DFT results

SiSn (Fmmm), -3.6% biaxial strain in the (010) plane, other dimensions held / PET-OMat-S (machine-learned potential) / lowest optical-branch frequency at the BZ center (negative for an imaginary mode): 57.66 cm-1
Sr2OI2 (Cmmm) / SevenNet-0 (machine-learned potential) / lowest optical-branch frequency at the BZ center (negative for an imaginary mode): 21.40 cm-1
Al4PSb2As (Pmm2) / DFT-r2SCAN / lowest optical-branch frequency at the BZ center (negative for an imaginary mode): 67.29 cm-1
RhCoAl2 (Fm-3m) / DFT-r2SCAN / lowest optical-branch frequency at the BZ center (negative for an imaginary mode): 227.7 cm-1
AgScPBr (R3m), on the lattice of KScPBr / DFT-PBE / lowest optical-branch frequency at the BZ center (negative for an imaginary mode): 72.74 cm-1 / average electronic part of the relative permittivity: 7.577 / n_avg (long-wavelength limit, mean over directions): 2.753
LaAgO2 (R-3m) / DFT-PBEsol / lowest optical-branch frequency at the BZ center (negative for an imaginary mode): 87.03 cm-1
CdHgPBr (Pmm2) / MACE-MPA-0 (machine-learned potential) / lowest optical-branch frequency at the BZ center (negative for an imaginary mode): 46.66 cm-1
InGaAl2S6 (R3) / MACE-MPA-0 (machine-learned potential) / lowest optical-branch frequency at the BZ center (negative for an imaginary mode): 78.34 cm-1